[rigid-ion Morse (force field)] tetragonal strontium scandium oxide Sr₃Sc₂O₆ in I4/mmm, tetragonal, +4.5% [100]/[001] shear strain: strain energy = 3.233 meV per atom, shear stress component = 1.488 GPa
[DFT (PBEsol)] tetragonal Ba₂CuFeO₃S in P4/nmm, tetragonal, (100) biaxial strain, ε = -1.2%: magnetic moment = 0.56 μB per atom
[r²SCAN+SOC] tetragonal intermetallic Mg₂Pt₉Ru in P4/mmm, tetragonal: volume per atom = 15.0 Å3/atom
[HSE06 hybrid DFT] NaLiTa2O6 in R3, R3 order with 46% unlike pairs: calculated E_gap = 6.29 eV